Computed values

KAlAs2O7 (space group P-1) by HSE06 -> computed lowest direct bandgap 5.52 eV, computed E_g^SOC 5.45 eV
V6PdSb (space group Pm-3) by r²SCAN -> shear modulus 73.7 GPa, Young's modulus E 187 GPa, ν 0.27, theoretical density 7.52 g cm⁻³, bulk modulus under hydrostatic loading 134 GPa, universal anisotropy 0.21